Simulation summary

crystal  symmetry  functional  atomic volume [Å^3/atom]
orthorhombic ordered GeS0.5Se0.5  Pmc2_1  rev-vdW-DF2  22.3
orthorhombic BC5Li  Amm2  GGA-PBE  9.3
CdZn2Te3  P3m1  SevenNet-0 (machine-learned potential)  31.7
orthorhombic BaO6SrTiZr  Pmmm  MACE-MPA-0+D3(BJ) (machine-learned potential)  13.6
tetragonal CrO4Ta  I4_1md  PET-OMat-S (machine-learned potential)  11.3
Be4TeSe3  P-43m  PBE+D3(BJ)+SOC  18.0
In6As3SbP2  P31m  r²SCAN  28.5
trigonal ordered In0.5Ga0.5As  P3m1  LDA  25.2